{"compound": "CrB-type yttrium monosilicide", "method": "DFT-r2SCAN", "compression modulus [GPa]": 93}
{"compound": "ZnGa2O4(110) with a CuAu3(110) overlayer, lattice match 2", "method": "r²SCAN+rVV10", "remark": "this method failed a lab check: work of separation", "interface separation energy [J/m2]": 1.35}
{"compound": "Sn/InGaAs2(110)", "method": "r²SCAN with HSE06 band edges", "remark": "this method failed a lab check: a barrier's change between two contacts on one III–V crystal; this method failed a lab check: a barrier's change between two nitrides or other such compounds on Si or Ge", "n-type SBH [eV]": -0.106, "p-type SBH [eV]": 0.625}
{"compound": "Fm-3m Co2MnGe(110) on Cmc21 HfGeTe4(010)", "method": "r²SCAN+rVV10 with HSE06 band edges", "remark": "this method failed a lab check: a barrier's change between two metals on one substrate", "n-type SBH [eV]": 0.776, "p-type SBH [eV]": -0.124}
{"compound": "CuS2(100) with a Hf(0001) overlayer", "method": "r²SCAN+rVV10", "interface separation energy [J/m2]": 5.30, "minimum atom–atom distance between film and substrate [Å]": 2.41, "junction contact potential [eV]": -0.722}
{"compound": "Pm-3m Ba3SnO(110) on R3m MoS2(0001)", "method": "r²SCAN+rVV10", "remark": "this method failed a lab check: work of separation", "interface separation energy [J/m2]": 0.679}
{"compound": "BaSe3(100) with a SnS2(0001) overlayer", "method": "r²SCAN+rVV10", "interface separation energy [J/m2]": 0.205, "minimum atom–atom distance between film and substrate [Å]": 2.86, "potential step due to the interface dipole [eV]": 0.184}
{"compound": "Sm2O2S(01-11) with a Mg(10-11) overlayer", "method": "r²SCAN+rVV10", "minimum atom–atom distance between film and substrate [Å]": 2.00, "potential step due to the interface dipole [eV]": 0.941}
{"compound": "ThTe(100) with a NdCd(100) overlayer, lattice match 4", "method": "r²SCAN+rVV10", "interface separation energy [J/m2]": 2.78, "minimum atom–atom distance between film and substrate [Å]": 3.41, "junction contact potential [eV]": 0.0496}
{"compound": "tetragonal PtLa8Ge5", "space_group": "I-4", "method": "DFT-r2SCAN", "G-modulus [GPa]": 25, "Young's modulus (Y) [GPa]": 65}
{"compound": "In3GaN4", "space_group": "Cm", "method": "DFT-r2SCAN", "mean atomic volume [A^3/atom]": 14.5}
{"compound": "BaTiO3/BiScO3 on BiScO3(001)", "method": "a dielectric-dependent hybrid+SOC", "remark": "this method failed a lab check: barrier for electrons", "Ec(second layer) - Ec(first layer) [eV]": 0.935}
{"compound": "tetragonal PdTi4", "space_group": "I4/mmm", "method": "DFT-r2SCAN", "misfit strain for the best symmetry-preserving match to diamond(001) [%]": 12.4, "MCIA on diamond(001) (strain ≤ 2%) [Å²]": 51, "ε_misfit for the best simple lattice match to diamond(001) without symmetry breaking [%]": 12.4, "epitaxial strain on diamond(001) (best simple lattice match) [%]": 12.4}
{"compound": "RuAl(110)/tetragonal zirconia-structured ZrO2(001) stack", "method": "r²SCAN+rVV10", "remark": "this method failed a lab check: a work of adhesion's change between two substrates", "work of interfacial separation per unit area [J/m2]": 1.58, "work of adhesion Wad (at most 2γ_metal) [J/m2]": 1.58, "contact angle [degrees]": 115}
{"compound": "R-3 MgTiO3(0001) on Pnma GeS(100)", "method": "r²SCAN+rVV10 with HSE06 band edges", "Ev(film) - Ev(substrate) [eV]": -2.26, "Ec(film) - Ec(substrate) [eV]": 1.32}
{"compound": "Au(111)/Ta-terminated Ta2N(10−11) stack", "method": "r²SCAN+rVV10", "work of interfacial separation per unit area [J/m2]": 4.14, "work of adhesion Wad (at most 2γ_metal) [J/m2]": 2.45, "contact angle [degrees]": 0, "interface spacing [Å]": 1.67}
{"compound": "InSbS3(001) with a Ti(10-10) overlayer", "method": "r²SCAN+rVV10", "remark": "this method failed a lab check: work of separation", "interface separation energy [J/m2]": 3.24}
{"compound": "Ru(0001)/Ta-terminated tungsten carbide-structured TaN(0001) stack", "method": "r²SCAN+rVV10", "work of interfacial separation per unit area [J/m2]": 6.11, "work of adhesion Wad (at most 2γ_metal) [J/m2]": 6.11, "contact angle [degrees]": 27.8, "interface spacing [Å]": 2.34}
{"compound": "Li3As(0001) with a Tc(0001) overlayer", "method": "r²SCAN+rVV10 with HSE06 band edges", "remark": "this method failed a lab check: a barrier's change between two metals on one substrate", "n-type SBH [eV]": -0.399, "p-type SBH [eV]": 1.48}
{"compound": "tetragonal Cd4OS3", "space_group": "I-42m", "method": "G₀W₀@r²SCAN (with r²SCAN's spin-orbit coupling added)", "computed lowest direct G₀W₀ quasiparticle gap including SOC [eV]": 1.68, "computed minimum direct gap minus fundamental gap from G0W0 with spin-orbit coupling [eV]": 0.00}
{"compound": "PtIn2(111) with a Nb3B4(001) overlayer", "method": "r²SCAN+rVV10", "interface separation energy [J/m2]": 2.64, "minimum atom–atom distance between film and substrate [Å]": 2.39, "junction contact potential [eV]": -0.329}
{"compound": "bilayer with WSi2N4 on top of MoS2", "method": "r²SCAN+rVV10 with HSE06 band edges", "remark": "this method failed a lab check: barrier for holes", "Ev(bottom layer) - Ev(top layer) [eV]": -0.534}
{"compound": "cubic TaN(100) with a Ni3S2(10-11) overlayer", "method": "r²SCAN+rVV10", "interface separation energy [J/m2]": 1.81, "minimum atom–atom distance between film and substrate [Å]": 1.96, "junction contact potential [eV]": 1.64}
{"compound": "Rb2O(100) on top of AlSb(110)", "method": "r²SCAN+rVV10 with HSE06 band edges", "Ev(film) - Ev(substrate) [eV]": 0.143, "Ec(film) - Ec(substrate) [eV]": 1.34}
{"compound": "MgCN2(11-20) with an Au(111) overlayer, lattice match 2", "method": "r²SCAN+rVV10 with HSE06 band edges", "remark": "this method failed a lab check: a barrier's change between two metals on one substrate", "n-type SBH [eV]": 3.25, "p-type SBH [eV]": 1.78}
{"compound": "AlSb(110) with a Nb5Ge3(110) overlayer", "method": "r²SCAN+rVV10 with HSE06 band edges", "remark": "this method failed a lab check: a barrier's change between two metals on one substrate", "n-type SBH [eV]": 0.965, "p-type SBH [eV]": 0.589}
{"compound": "LaSF(001) on top of La2O2S(01-11)", "method": "r²SCAN+rVV10 with HSE06 band edges", "Ev(film) - Ev(substrate) [eV]": 0.0677, "Ec(film) - Ec(substrate) [eV]": -1.66}
{"compound": "TiN(001)/polar orthorhombic hafnia-structured HfO2(100) stack", "method": "r²SCAN+rVV10", "remark": "this method failed a lab check: a work of adhesion's change between two substrates", "work of interfacial separation per unit area [J/m2]": 1.86, "work of adhesion Wad (at most 2γ_metal) [J/m2]": 1.86, "contact angle [degrees]": 87.6}
{"compound": "Ga2Te5(100) with a Ta(110) overlayer", "method": "r²SCAN+rVV10", "remark": "this method failed a lab check: work of separation", "interface separation energy [J/m2]": 2.44}
{"compound": "rock-salt YN", "space_group": "Fm-3m", "method": "DFT-r2SCAN", "driving force (−ΔE) for reaction with solid copper [eV per Cu atom]": 0.00, "weight gain in the first step of copper uptake [%]": 0.0}
{"compound": "rhombohedral Al3Co2Fe3", "space_group": "R3m", "method": "DFT-r2SCAN", "highest magnetic moment on any atom [μ_B]": 2.89, "saturation magnetisation μ_0M_s [T]": 0.00, "unsigned degree of spin polarisation at EF [%]": 0.00, "energy of the lowest non-ferromagnetic order relative to the ferromagnetic state [meV per magnetic atom]": -27}
{"compound": "SrTiO3/NaTaO3 heterojunction, pseudomorphic on NaTaO3(001)", "method": "a dielectric-dependent hybrid+SOC", "remark": "this method failed a lab check: barrier for electrons", "Ec(second layer) - Ec(first layer) [eV]": 0.350}